Calculated properties

Crystal, Symmetry, Case, Method, Result
TlTe, "Pm-3m, #221", -, r²SCAN+rVV10, transparency bandwidth above the lowest plasmon energy 0.42 eV; spectral width of the hyperbolic region 0.00 eV; C* 55; L* 72; a* 43; yellowness (b*) 35
Ba2C6As, "P-3m1, #164", -, "r²SCAN+rVV10, from the optical spectrum", Drude plasma frequency 3.63 eV
Co2AlB2, Cmmm, no spin, r²SCAN, heat of formation -0.25 eV/atom
B4P4N4Se3, "C2/m, #12", -, r²SCAN, magnetic moment 0.00 μB per atom